DFT results

According to PET-OMat-S (machine-learned potential), Ba4Ca2FeRuSe12 in C2/m (remark: doubtful: the cell and its end members may not have kept one structure) has an energy of mixing from Ba2CaRuSe6 and Ba2CaFeSe6 in the I4/m structure of 2.331 meV/atom.